Calculated properties

We ran r2SCAN+rVV10 shifted to the HSE06 gap on C26H22CuN8O12 (space group P-1, No. 2) and found that its refractive index at 589 nm (at 54° from c) is 1.58, its refractive index at 589 nm (at 5° from b) is 1.74 and its refractive index at 589 nm (at 42° from c) is 1.82. When Tl2Zr(AsO4)2 (space group P-3, No. 147) is calculated with r2SCAN shifted to the HSE06 gap, the refractive index at 589 nm (across c) is 1.90 and the refractive index at 589 nm (along c) is 1.91. We ran r2SCAN+rVV10 shifted to the HSE06 gap on Rb6CaI8 (space group R-3, No. 148) and found that its refractive index at 589 nm (across c) is 1.81 and its refractive index at 589 nm (along c) is 1.80. When LiAgGeO3 (space group Pnma, No. 62) is calculated with r2SCAN shifted to the HSE06 gap, the refractive index at 589 nm (along a) is 2.07, the refractive index at 589 nm (along b) is 2.19 and the refractive index at 589 nm (along c) is 2.13.